DFT results

formula & symmetry & case & method & remark & result \\
\hline
reconstructed NH2-bearing α-cristobalite SiO2(101) carrying 4.9 adsorbed HF per nm² & - & 1.63 nm² slab cell & r2SCAN+rVV10 & the surface is metastable, as it has a lower form & mean Bader charge before the modification (surface Si bonded to 1 F of the added atoms) 3.33 e; mean Bader charge after the modification (surface Si bonded to 1 F of the added atoms) 3.37 e; mean length of the intact back bonds to O before the modification (surface Si bonded to 1 F of the added atoms) 1.622 Å; mean length of the intact back bonds to O after the modification (surface Si bonded to 1 F of the added atoms) 1.606 Å \\
adsorption structure of TaF5 on bare, non-hydroxylated m-ZrO2(-111) & - & adsorbed as the whole molecule, 0.75 per square nanometre & RPBE-D3//r2SCAN+rVV10 & not checked against measurements; counts from the monomer, though the vapour can be largely dimers & adsorption energy (negative if bound) -2.56 eV \\
clean Pt(111) & - & ordered monolayer of the sulfonic acid C4H10O3S (R-SO3H → RSO3* + ½ H2, R = butyl), surface density 3.75 molecules per nm², 1 in each cell & optB88-vdW on rev-vdW-DF2 geometries & this kind of calculation missed its lab check; such changes were mostly too negative; noisy by about 0.05 eV & change in work function on coating -0.20 eV \\
m-hafnium oxide & - & strontium–tungsten complex (SrHf–WHf), lowest-energy configuration for each charge state & DFT-HSE06 & the supercell may bias an open shell's anisotropy; it may have changed its form; not checked against measurements & transition level above the valence band top at -2% biaxial strain in the (001) plane (0/-1) 3.462 eV \\
gas-phase DEA channel YCl3(py) + e⁻ → YCl3⁻ + py & - & py: pyridine & B2GP-PLYP-D3(BJ)//ωB97X-D3(BJ) & not checked against measurements & thermochemical threshold energy at 0 K 0.23 eV \\
ordered Hf0.5Zr0.5O2 & Pc & hydrogen–hydrogen complex (H_i–H_i), polar orthorhombic phase, Hf and Zr in alternate (001) planes, charge -2, C1 symmetry, local vibrational mode: the highest of 6 & DFT-r2SCAN & - & share of the mode's kinetic energy (on the defect's H with the shorter distance to its nearest Zr) 0.96 \\
a-InGaZnO (In:Ga:Zn = 1:1:4) & - & O atom (neighbours Zn at 1.96 Å (which has 4 O), Zn at 1.99 Å (3 O), In at 2.11 Å (5 O), In at 2.46 Å (6 O); 3.05 Å from the defect) at interstitial H (charge -1; as H on metal; nearest metals Zn at 1.6 Å, Zn at 1.7 Å, Ga at 3.0 Å, Ga at 3.1 Å and Zn at 3.6 Å) & HSE06 ΔSCF on r2SCAN geometries & not checked against measurements; a learned potential made the glass; usually not the lowest form at this charge; without the cell's charged background, about 0.2 eV higher per unit of positive charge & core-level O 1s binding-energy shift (relative to its element's mean in the defect-free film) -0.29 eV \\
Cl/Si0.5Ge0.5(100)-(2×1) at a coverage of one Cl on each dimer atom & - & etch step (*Ge)SiCl3 + H(g) → *Ge• + SiHCl3(g) (H• breaking the last Si-Ge back bond, from the Si side; once the site has reacted with 2 Cl2), at a site with one Si that starts bonded to Cl at 2.07, Cl at 2.07, Cl at 2.08, Cl at 2.69 and Ge at 2.55 Å, whose 2.55 Å bond breaks, 1.22 nm² cell & r2SCAN+rVV10 & includes the strain of a crowded layer; one random arrangement of the alloy & zero-point correction to the adsorption energy before reaction 0.02 eV \\